{"compound": "Cr2NiB2", "space_group": "Immm", "system": "300 K", "method": "DFT-r2SCAN", "median MFP of heat-carrying phonons [nm]": 62, "κ-weighted median phonon speed [km/s]": 4.6, "κ-weighted median phonon relaxation time [ps]": 12}
{"compound": "fergusonite YNbO4", "space_group": "C2/c", "system": "at 600 K", "method": "DFT-r2SCAN", "median MFP of heat-carrying phonons [nm]": 5.1, "κ-weighted median phonon speed [km/s]": 3.1, "κ-weighted median phonon relaxation time [ps]": 1.5}
{"compound": "Sr2LaIrO6", "space_group": "R-3", "system": "300 K", "method": "DFT-r2SCAN", "median MFP of heat-carrying phonons [nm]": 4.8, "κ-weighted median phonon speed [km/s]": 2.3, "κ-weighted median phonon relaxation time [ps]": 2.1}
{"compound": "LaNiBi", "space_group": "F-43m", "system": "600 K", "method": "DFT-r2SCAN", "median MFP of heat-carrying phonons [nm]": 5.2, "κ-weighted median phonon speed [km/s]": 2.2, "κ-weighted median phonon relaxation time [ps]": 2.5}